A Ga atom (bonded to 3 N at 1.97 to 2.02 Å; 1.9 Å from the defect's centre; 3.4 Å into the Al0.25Ga0.75N from the interface at the Ga face (0001) of Al0.25Ga0.75N) at an N vacancy (charge 0; spin moment 1 μB; 4.0 Å into the Al0.25Ga0.75N from the interface at the Ga face (0001) of Al0.25Ga0.75N) in a stack of Al2O3/Al0.25Ga0.75N(0001) was studied in PBEsol ΔSCF on HSE06 geometries (remark: atoms' shifts narrowly missed their lab check; one small model of the interface; the glass has partly ordered), where its Ga 2p chemical shift due to initial-state effects, relative to the same atom in the defect-free system equals 0.18 eV and its screening part of the defect-induced Ga 2p core-level shift (same atom, with vs. without the defect) equals -0.56 eV.